{"formula": "AuInTe2", "case": "V_Au⁰ defect in a sheet, 32-atom cell, from the pure elements", "xc": "vdW-DF-C09", "remark": "doubtful: it includes the strain energy of another functional's geometry", "defect formation energy [eV]": 0.12}
{"formula": "W2Rh3Zn", "sg": "P4/mmm", "case": "neutral W-on-Zn antisite, 24-atom cell, from the pure elements", "xc": "PET-OMat-S (machine-learned potential)", "defect formation energy [eV]": 1.33}
{"formula": "monoclinic In8SSe3Te4", "sg": "Pm", "case": "V_Te⁰ defect (site 1 of 4), 32-atom cell, from the pure elements", "xc": "HSE06+D3(BJ)", "remark": "doubtful: it includes the strain energy of another functional's geometry", "defect formation energy [eV]": 2.46}
{"formula": "trigonal Pt3Te8Ti", "sg": "P-3m1", "case": "Ti_Pt⁰ defect (site 1 of 2), 36-atom cell, from the pure elements", "xc": "optB88-vdW", "remark": "doubtful: it includes the strain energy of another functional's geometry", "defect formation energy [eV]": -0.75}
{"formula": "orthorhombic BaLaNO", "sg": "Pmc21", "case": "V_Ba⁰ defect, 32-atom cell, from the pure elements", "xc": "r2SCAN", "remark": "doubtful: it relaxed to a cell whose proportions differ from the given one's by over 8%", "defect formation energy [eV]": 5.03}
{"formula": "tetragonal AlPdRhZr", "sg": "I-4m2", "case": "Pd_Rh⁰ defect, 32-atom cell, from the pure elements", "xc": "PBEsol", "defect formation energy [eV]": 0.43}
{"formula": "tetragonal As2HfMnO8", "sg": "I-4m2", "case": "V_O⁰ defect (2-fold site), 36-atom cell, from the pure elements", "xc": "r2SCAN+rVV10", "remark": "not the ground state", "defect formation energy [eV]": 2.69}
{"formula": "orthorhombic Nb2P4TaW", "sg": "Pmm2", "case": "V_P⁰ defect (next to 2 Nb and 4 W), 32-atom cell, from the pure elements", "xc": "PET-MAD-S 1.6 (machine-learned potential)", "defect formation energy [eV]": 3.28}
{"formula": "rhombohedral As3La8PtTe4", "sg": "R-3m", "case": "Te_i⁰ defect, 32-atom cell, from the pure elements", "xc": "HSE06", "remark": "doubtful: it includes the strain energy of another functional's geometry", "defect formation energy [eV]": -1.65}
{"formula": "cubic FeSSe", "sg": "P213", "case": "V_Se⁰ defect, 24-atom cell, from the pure elements", "xc": "r2SCAN", "defect formation energy [eV]": 3.13}
{"formula": "trigonal BaPtSr", "sg": "P3m1", "case": "V_Ba⁰ defect, 27-atom cell, from the pure elements", "xc": "PBEsol", "defect formation energy [eV]": 2.70}
{"formula": "monoclinic InN6Sc2Y3", "sg": "P2/m", "case": "Sc_Y⁰ defect (site 2 of 2), 24-atom cell, from the pure elements", "xc": "HSE06", "defect formation energy [eV]": -0.52}
{"formula": "Ag2CuAl2", "sg": "R-3m", "case": "neutral Cu interstitial, 35-atom cell, from the pure elements", "xc": "r2SCAN", "remark": "doubtful: the cells may differ in a second way, such as a distortion that only some of them made, so their differences needn't come from the stated change", "defect formation energy [eV]": 0.54}
{"formula": "monoclinic Mg3Ru2Y4", "sg": "P2/m", "case": "Mg_Ru⁰ defect, 36-atom cell, from the pure elements", "xc": "TM", "remark": "doubtful: it includes the strain energy of another functional's geometry", "defect formation energy [eV]": 0.60}
{"formula": "tetragonal Al5IrRh4", "sg": "P4/mmm", "case": "V_Al⁰ defect (site 2 of 3), 40-atom cell, from the pure elements", "xc": "MS-PBEl", "remark": "doubtful: it includes the strain energy of another functional's geometry", "defect formation energy [eV]": 2.64}
{"formula": "monoclinic Mg2ScZn9", "sg": "C2/m", "case": "Sc_Mg⁰ defect, 36-atom cell, from the pure elements", "xc": "PBEsol", "defect formation energy [eV]": -1.08}
{"formula": "orthorhombic CuS4SbSn", "sg": "Imma", "case": "Cu_i⁰ defect, 28-atom cell, from the pure elements", "xc": "r2SCAN", "defect formation energy [eV]": 0.50}
{"formula": "tetragonal AlPtY2", "sg": "P4/mmm", "case": "Y_Al⁰ defect, 32-atom cell, from the pure elements", "xc": "r2SCAN+SOC", "remark": "doubtful: it includes the strain energy of another functional's geometry", "defect formation energy [eV]": 1.64}
{"formula": "LaCoGe", "sg": "P4/nmm", "case": "neutral Ge vacancy, 24-atom cell, from the pure elements", "xc": "r2SCAN", "remark": "doubtful: it includes the strain energy of another functional's geometry", "defect formation energy [eV]": 3.61}
{"formula": "tetragonal Hf2Mg2Zr", "sg": "I4/mmm", "case": "V_Zr⁰ defect, 25-atom cell, from the pure elements", "xc": "PBEsol", "defect formation energy [eV]": 2.75}
{"formula": "triclinic SSe7Sn3Zr", "sg": "P1", "case": "Sn_i⁰ defect, 24-atom cell, from the pure elements", "xc": "rVV10", "remark": "doubtful", "defect formation energy [eV]": -0.45}
{"formula": "tetragonal Ni4Sb4TiZr2", "sg": "I-42m", "case": "Ti_Zr⁰ defect, 33-atom cell, from the pure elements", "xc": "r2SCAN", "defect formation energy [eV]": 0.40}
{"formula": "tetragonal MoNi2Si2", "sg": "P4/mbm", "case": "Ni_Mo⁰ defect, 30-atom cell, from the pure elements", "xc": "HSE06", "remark": "doubtful: it includes the strain energy of another functional's geometry", "defect formation energy [eV]": 0.45}
{"formula": "Fe2NiZnN", "sg": "P4/mmm", "case": "neutral Ni vacancy, 30-atom cell, from the pure elements", "xc": "PBEsol", "defect formation energy [eV]": 0.89}